Calculated properties

* orthorhombic U2NiC3 [Pnma, orthorhombic]: r2SCAN V/N 12.6 Å³/atom
* monoclinic HfSnO4 [P2/c, monoclinic]: HSE06 V/N 12.1 Å³/atom
* o'-P2O5 [Pnma]: r²SCAN+rVV10 density 2.98 g/cm3, energy above the convex hull of competing phases -256 meV atom⁻¹, cohesive energy 5.21 eV/atom [measured: density = 2.93 g/cm³ (orthorhombic); P2O5 (phase not stated): cohesive energy = 4.9956 eV per atom (298 K, crystalline, thermochemical)]
* monoclinic YZr5N4 [C2/m, monoclinic]: PBEsol E_form -1.53 eV/atom
* triclinic RhCd8In15Ge8As32 [P1, triclinic]: HSE06 computed Eg 0.31 eV
* cubic Ti(CO3)2 [Pa-3, cubic]: r2SCAN hole self-trapping energy 0.56 eV, self-trapped hole level depth 1.72 eV
* InAs: HSE06 magnetization M 0.00 Bohr magnetons per atom
* Mg2Co3Si [R-3m]: r2SCAN (remark: the magnetic order is undecided) maximum atomic magnetic moment μ_max 1.58 Bohr magnetons, magnetisation μ0M 0.00 T, spin polarization ratio at the Fermi energy (absolute value) 0.00 %, ferromagnetic stabilization energy relative to the lowest competing magnetic order -1 meV per magnetic atom
* Sc6ReO12 [R-3]: r2SCAN G-modulus 72 GPa, modulus of elasticity 190 GPa
* CuAu-ordered In0.5Ga0.5Sb (1 1 2) surface: r²SCAN+rVV10 surface energy per unit area 0.59 J/m²
* rhombohedral Sc8N5 [R-3m, rhombohedral]: r2SCAN E_form -1.67 eV/atom
* Cu2HgSiTeS3 [Cm], (010) surface: r2SCAN surface energy per unit area 0.39 J/m²